DFT results

* TiAg2MgS4 (space group I-4): RS-DDH+SOC computed band gap 2.4 eV
* ordered In0.25Al0.75Sb0.5As0.5 (space group R3m), in the InGa3Sb2As2 lattice: HSEsol computed band gap 1.0 eV
* RhSrKF6 (space group P312), +1% (11-20) biaxial strain: RS-DDH computed band gap 7.4 eV
* Ge3Se4O2 (space group P1), (010) in-plane biaxial strain of +2.4%, no out-of-plane cell relaxation: GW (G0W0 from r2SCAN) computed band gap 2.5 eV
* KNa2PO4 (space group I-42m): r2SCAN0+SOC computed band gap 7.3 eV
* PbAu5 (space group R32): HSE06 computed band gap 0.0 eV
* ZrRb2Cl2Br4 (space group C2/m), uniaxially strained by -1% along [010]: DD-RSH-CAM computed band gap 5.6 eV
* AuSr2P (space group R3m): r2SCAN+D3(BJ) computed band gap 0.6 eV
* Bi2Cs2O5 (space group P1), uniaxially strained by -1.5% along [100]: GW (G0W0 from PBEsol) computed band gap 2.7 eV
* In7As2Bi5 (space group R3m): LDA computed band gap 0.0 eV
* ordered In0.25Al0.75P (space group P3m1): HSE06 computed band gap 2.2 eV
* AlRuY (space group P-6m2), in the YRuGa lattice: BEEF-vdW computed band gap 0.0 eV